DFT results

MACE-MPA-0 (machine-learned potential) run on Sr₂AgCuO₄ (space group C2/m, no. 12) (remark: doubtful: the cell is unstable against strain in DFT) finished: compression modulus = 82 GPa
HISS run on ZnSnBi2 (space group I-42d), +0.75% uniaxial strain along [001] finished: calculated VBM–CBM gap = 0.00 eV
r2SCAN meta-GGA run on VTiCN (space group R3m, no. 160) finished: D(E) averaged from about 0.2 eV below to about 0.2 eV above EF = 0.413 states/eV per atom, avg. Fermi velocity vF = 4.340 10⁵ m/s, direction-averaged ωp = 5.054 eV, in-plane Drude plasma frequency = 5.492 eV, Drude plasma energy ħω_p along the c axis = 4.036 eV, directionally averaged resistivity–mean free path product = 9.501 10⁻¹⁶ Ω m²
SevenNet-0 (machine-learned potential) run on CaNiSi₃ (space group I4mm, no. 107) finished: arithmetic mean of the Voigt and Reuss shear moduli = 23.18 GPa, polycrystalline Young's modulus (Hill) = 64.18 GPa, C11 = 123.0 GPa, C12 = 66.92 GPa, C13 = 80.36 GPa, C33 = 138.2 GPa
PET-OMat-S+D3(BJ) (machine-learned potential) run on NaInP₂Se₃S₃ (space group P1, no. 1), fixed NaAlP₂Se₃S₃ cell (remark: without LO-TO splitting) finished: highest-frequency Γ mode without LO–TO splitting = 559 1/cm
r2SCAN meta-GGA run on SrPdAg4 (space group P-6m2), -1% biaxial strain in the (10-10) plane finished: frequency of the lowest Γ-point optical mode (negative values denote imaginary frequencies) = 56.87 1/cm
rSCAN run on AgTaCl6 (space group R-3) finished: calculated VBM–CBM gap = 2.23 eV
PET-OMat-S (machine-learned potential) run on NaLi₂AsBr₆ (space group R3̄, no. 148) finished: compression modulus = 13 GPa
DFT (PBEsol) run on TaMo₃N₄ (space group P3̄m1, no. 164) finished: D(E) averaged from about 0.2 eV below to about 0.2 eV above EF = 0.363 states/eV per atom, arithmetic mean of the Voigt and Reuss shear moduli = 230.2 GPa, polycrystalline Young's modulus (Hill) = 573.0 GPa, C11 = 638.1 GPa, C12 = 223.5 GPa, C13 = 214.3 GPa
r²SCAN+D4 run on Li₂CuP (space group F4̄3m, no. 216), fixed Li₂CuAs cell finished: calculated VBM–CBM gap = 1.42 eV
DFT (PBEsol) run on CaCu₂SiSe₄ (space group I4̄2m, no. 121), fixed CaCu₂SiS₄ cell finished: frequency of the lowest Γ-point optical mode (negative values denote imaginary frequencies) = -67.87 1/cm
r2SCAN meta-GGA run on Zr₂RuAl₃ (space group R3̄m, no. 166) finished: calculated VBM–CBM gap = 0.00 eV
PET-OMat-S (machine-learned potential) run on MgZnSi₂As₄ (space group I4̄, no. 82) finished: C44 = 47.20 GPa, Voigt-Reuss-Hill Poisson ratio ν_VRH = 0.263, polycrystalline longitudinal elastic wave velocity vl = 5.215 km/s, transverse acoustic velocity vT in polycrystalline form = 2.957 km/s, θD from the mean sound velocity = 343.2 K
HSE06 hybrid DFT run on Ga₆N₅As (space group P31m, no. 157) finished: calculated minimum direct band gap = 2.148 eV
DFT (PBEsol) run on Sr₂Au (space group Pnnm, no. 58) finished: θD from the mean sound velocity = 135.2 K
PBEsol+SOC run on Y₂Co₂Cu (space group Immm, no. 71) finished: net magnetic moment μ = 0.06 μB/atom